Computed values

We ran AM05 on TcLiF₆ (space group #225) and found that its density of states within about 0.2 eV of the Fermi energy is 1.749 states/eV per atom, its GH is 14.60 GPa, its Hill-averaged Young's modulus is 37.46 GPa, its elastic constant C11 is 55.71 GPa, its elastic constant C12 is 15.23 GPa and its elastic constant C44 is 11.71 GPa.

When RuRh2Pt (space group I4/mmm) is calculated with r2SCAN, the density of states within about 0.2 eV of the Fermi energy is 1.089 states/eV per atom, the Fermi-surface average of vF is 4.820 10⁵ m/s, the Drude plasma energy ħω_p averaged over directions is 7.786 eV, the in-plane Drude plasma frequency is 8.312 eV, the bare c-axis plasma frequency ωp,c is 6.611 eV and the directionally averaged resistivity–mean free path product is 4.720 10⁻¹⁶ Ω m².

We ran HISS on YV2Ga2 (space group I4/mmm) (at 10 GPa) and found that its density of states within about 0.2 eV of the Fermi energy is 0.652 states/eV per atom.

We ran rev-vdW-DF2 on Sn₂Mg (space group #189) (on the lattice of MgIn2) (remark: doubtful) and found that its density of states within about 0.2 eV of the Fermi energy is 0.435 states/eV per atom.

We ran MS-B86bl on Al₃Cu₄Hf (space group #123) and found that its density of states within about 0.2 eV of the Fermi energy is 0.291 states/eV per atom.

We ran PBEsol+SOC on Heusler GaCu₂Sc and found that its density of states within about 0.2 eV of the Fermi energy is 0.343 states/eV per atom and its Fermi-surface average of vF is 6.116 10⁵ m/s.

When AlRhCo₂ (space group #123) is calculated with r²SCAN+SOC, the density of states within about 0.2 eV of the Fermi energy is 0.643 states/eV per atom, the maximum site-projected spin moment is 1.864 Bohr magnetons and the max. abs. orbital moment on a single atom is 0.072 Bohr magnetons.

When ZrTe2 (space group R-3m) (at 4.5 GPa) is calculated with LDA, the density of states within about 0.2 eV of the Fermi energy is 0.399 states/eV per atom and the Fermi-surface average of vF is 6.269 10⁵ m/s.

We ran TPSS on Ga₂At₃ (space group #141) (+1.5% biaxial strain in the (110) plane, other dimensions held) (remark: doubtful) and found that its density of states within about 0.2 eV of the Fermi energy is 0.149 states/eV per atom.

When Rh₃Cu (space group #123) (on the lattice of IrRh3) is calculated with PBEsol, the density of states within about 0.2 eV of the Fermi energy is 1.109 states/eV per atom, the Fermi-surface average of vF is 3.622 10⁵ m/s, the Drude plasma energy ħω_p averaged over directions is 6.395 eV, the in-plane Drude plasma frequency is 6.750 eV, the bare c-axis plasma frequency ωp,c is 5.618 eV and the directionally averaged resistivity–mean free path product is 6.113 10⁻¹⁶ Ω m².

We ran r²SCAN+SOC on Pt₅Rh (space group #12) (+3.6% uniaxial strain along [100]) and found that its density of states within about 0.2 eV of the Fermi energy is 1.709 states/eV per atom, its energy relative to the unstrained structure is 10.83 meV/atom and its uniaxial stress (+ tensile, − compressive) is 6.168 GPa.

We ran TPSS on YPd (space group Cmcm) (+1.2% uniaxial strain along [010]) and found that its density of states within about 0.2 eV of the Fermi energy is 0.698 states/eV per atom and its Fermi-surface average of vF is 4.672 10⁵ m/s.

We ran LAK on MoReSSe₃ (space group #156) and found that its density of states within about 0.2 eV of the Fermi energy is 0.561 states/eV per atom.

We ran HSE06 on ordered ScSe₀.₅S₀.₅ (space group #166) and found that its density of states within about 0.2 eV of the Fermi energy is 0.376 states/eV per atom and its Fermi-surface average of vF is 4.860 10⁵ m/s.

When AgNiLa₂ (space group #123) is calculated with BEEF-vdW, the density of states within about 0.2 eV of the Fermi energy is 1.162 states/eV per atom and the Fermi-surface average of vF is 3.389 10⁵ m/s.

We ran vdW-DF3-opt2 on Ru₃CoY₂P₄ (space group #21) (-1% biaxial strain in the (001) plane) and found that its density of states within about 0.2 eV of the Fermi energy is 0.519 states/eV per atom.

We ran r2SCAN on TaV (space group #129) and found that its density of states within about 0.2 eV of the Fermi energy is 1.498 states/eV per atom, its Fermi-surface average of vF is 3.954 10⁵ m/s, its Drude plasma energy ħω_p averaged over directions is 6.986 eV, its in-plane Drude plasma frequency is 7.237 eV, its bare c-axis plasma frequency ωp,c is 6.455 eV and its directionally averaged resistivity–mean free path product is 4.658 10⁻¹⁶ Ω m².

We ran MS2 on Al₅Ir (space group #47) (+0.8% biaxial strain in the (010) plane) and found that its density of states within about 0.2 eV of the Fermi energy is 0.356 states/eV per atom.

When WTa₃ (space group #223) is calculated with HSEsol+SOC, the density of states within about 0.2 eV of the Fermi energy is 0.930 states/eV per atom.

When TiFe4Pd (space group F-43m) (on the lattice of ZrFe4Pd) is calculated with r²SCAN+SOC (remark: doubtful), the density of states within about 0.2 eV of the Fermi energy is 0.784 states/eV per atom, the maximum site-projected spin moment is 2.743 Bohr magnetons and the max. abs. orbital moment on a single atom is 0.050 Bohr magnetons.

We ran BEEF-vdW on Ge2SSe2Te (space group P3m1) (on the lattice of Zr2SSe2Te) and found that its density of states within about 0.2 eV of the Fermi energy is 0.407 states/eV per atom.

When InV₂ (space group #139) (+3% uniaxial strain along [001], other dimensions held) is calculated with HISS, the density of states within about 0.2 eV of the Fermi energy is 0.392 states/eV per atom, the Fermi-surface average of vF is 6.173 10⁵ m/s, the energy relative to the unstrained structure is 8.862 meV/atom and the uniaxial stress (+ tensile, − compressive) is 5.790 GPa.

We ran r²SCAN+rVV10 on PbNi₂Ti (space group #225) and found that its density of states within about 0.2 eV of the Fermi energy is 0.595 states/eV per atom and its Fermi-surface average of vF is 3.496 10⁵ m/s.

When NbW₄C₅ (space group #38) is calculated with vdW-DF2, the density of states within about 0.2 eV of the Fermi energy is 0.378 states/eV per atom.